We ran r²SCAN+rVV10 on the reaction O-H* + O-GeH3* → (O)2GeH2* + H2 (later ligand exchange; following O-H* + Ge2H6 → O-GeH3* + GeH4; the grafted Ge is bonded to one O of the surface; GeH3 = germyl) on amorphous SiO2 with 4.1 OH per nm² (1.45 nm² cell) (remark: may be largely strain; one patch of a glass that a learned potential made) and found that its Ge-O bond length of the newly formed bond in the product is 1.80 angstrom.
When the etch step (*Ge)2GeF2 + H2O(g) → (*Ge)GeF2(OH) + *GeH (H2O breaking the Ge-Ge back bond; once the site has reacted with 1 F2) on Ge(111) surface with each topmost Ge atom bonded to one F atom (periodic slab with a lateral area of 1.25 nm²) is calculated with r²SCAN+rVV10 (remark: an adsorbed atom starts beneath the surface), the length of the newly formed Ge–O bond in the product is 1.77 angstrom and the length of the newly formed Ge–H bond in the product is 1.50 angstrom.